First-principles data

At the MACE-MPA-0 (machine-learned potential) level, the Co-Ni-Al compound CoNi₇Al₈ (Pmmm) shows an arithmetic mean of the Voigt and Reuss shear moduli of 74.29 GPa, a Hill Young's modulus EH of 194.9 GPa, a νH of 0.312, a vL (polycrystal) of 6.757 km s⁻¹, a transverse elastic wave velocity in the polycrystal of 3.533 km s⁻¹ and a ΘD (elastic) of 514.6 K. At the rev-vdW-DF2 level, GeSc2Te4 (R3m) shows a mean atomic volume of 28.9 Å3/atom.